| Crystal | Case | Functional | Result |
|---|---|---|---|
| gaseous Cu(iPrCp)2 | - | PBE0-D3(BJ) | permanent dipole moment 0.68 D; E<sub>HOMO</sub> -5.43 eV; computed frontier orbital energy gap 2.58 eV; E<sub>ZPVE</sub> 878.9 kJ mol⁻¹; entropy at 298 K and standard pressure 577 J/(mol K); ω of the strongest IR band (harmonic) 1383 cm⁻¹ |
| single gas-phase pair of neutral N and Hf atoms | most stable electronic state found, plus sign indicates excess positive charge on the Hf side | scalar-relativistic r2SCAN | dipole moment at R = 0.5 Å -1.23 D; dipole moment at R = 0.6 Å -0.58 D; dipole moment at R = 0.7 Å 0.21 D; dipole moment at R = 0.8 Å 1.15 D; dipole moment at R = 0.9 Å 0.74 D; dipole moment at R = 1 Å -2.04 D |
| gaseous Ti(OEt)4 | name: tetraethoxotitanium | ωB97M-V without VV10//ωB97X-D3(BJ) | permanent dipole moment 0.60 D |
| gaseous SnF2 | name: tin difluoride | ωB97M-V without VV10//ωB97X-D3(BJ) | permanent dipole moment 3.76 D |
| gaseous BH2(NCO) | - | PBE0-D3(BJ) | permanent dipole moment 1.03 D; E<sub>HOMO</sub> -8.40 eV; computed frontier orbital energy gap 6.45 eV; E<sub>ZPVE</sub> 89.3 kJ mol⁻¹; entropy at 298 K and standard pressure 281 J/(mol K); ω of the strongest IR band (harmonic) 2420 cm⁻¹ |
| gaseous PtH(CH3)2Cl(CO)2 | - | ωB97X-D3(BJ) | total dipole moment 4.47 D |
| single gas-phase pair of neutral Li and Nb atoms | most stable electronic state found, plus sign indicates excess positive charge on the Nb side | scalar-relativistic r2SCAN | dipole moment at R = 0.8 Å 2.71 D; dipole moment at R = 0.9 Å 2.64 D; dipole moment at R = 1 Å 2.39 D; dipole moment at R = 1.1 Å 2.04 D; dipole moment at R = 1.2 Å 1.63 D; dipole moment at R = 1.3 Å 1.26 D |
| gaseous TiCp(OH) | name: (cyclopentadienyl)(hydroxo)titanium | ωB97M-V without VV10//ωB97X-D3(BJ) | permanent dipole moment 0.17 D |